Calculated properties

r²SCAN run on cubic OsZnBa₂O₆ in #225 finished: energy required to liberate one O₂ molecule = 4.46 eV per molecule, mass loss as O₂ in the first decomposition step = 4.6 %
r²SCAN run on orthorhombic CaTl₂O₄ in #63 finished: energy required to liberate one O₂ molecule = 1.84 eV per molecule, mass loss as O₂ in the first decomposition step = 2.3 %
a search for the first decomposition (r2SCAN+U), in part estimated by learned potentials run on tetragonal CoBa₃O₅ in #140 finished: energy required to liberate one O₂ molecule = 3.45 eV per molecule, mass loss as O₂ in the first decomposition step = 2.9 %
r²SCAN run on LaAuO3 in Pbcm finished: energy required to liberate one O₂ molecule = 1.47 eV per molecule, mass loss as O₂ in the first decomposition step = 4.2 %
r²SCAN run on cubic ReYbBa₂O₆ in #225 finished: energy required to liberate one O₂ molecule = 6.97 eV per molecule, mass loss as O₂ in the first decomposition step = 5.5 %
r²SCAN run on BaCrO4 in I41/a (remark: the crystal is unstable) finished: energy required to liberate one O₂ molecule = 3.58 eV per molecule
r2SCAN+U run on Li2NiO2F in C2/m (remark: the crystal is unstable) finished: energy required to liberate one O₂ molecule = 1.96 eV per molecule
r2SCAN+U+rVV10 run on tetragonal Co₂TeO₆ in #136, species: O2 finished: energy required to liberate one O₂ molecule = 0.29 eV per molecule, mass loss as O₂ in the first decomposition step = 3.1 %
r²SCAN run on double perovskite IrLuBa₂O₆ finished: energy required to liberate one O₂ molecule = 4.41 eV per molecule, mass loss as O₂ in the first decomposition step = 5.4 %
r²SCAN run on monoclinic RuScSr₂O₆ in #14 finished: energy required to liberate one O₂ molecule = 4.83 eV per molecule, mass loss as O₂ in the first decomposition step = 9.6 %
r²SCAN run on orthorhombic CuCsO₂ in #63 finished: energy required to liberate one O₂ molecule = 2.70 eV per molecule, mass loss as O₂ in the first decomposition step = 3.8 %
GGA-PBE run on monoclinic K₅IO₆ in #8, species: O2, start: crystal finished: energy required to liberate one O₂ molecule = 2.63 eV per molecule, mass loss as O₂ in the first decomposition step = 15.3 %
r²SCAN run on orthorhombic RhSr₂O₄ in #64 finished: energy required to liberate one O₂ molecule = 3.30 eV per molecule, mass loss as O₂ in the first decomposition step = 1.6 %
r²SCAN run on monoclinic K₄RbIO₆ in #8 (remark: the crystal is unstable) finished: energy required to liberate one O₂ molecule = 2.82 eV per molecule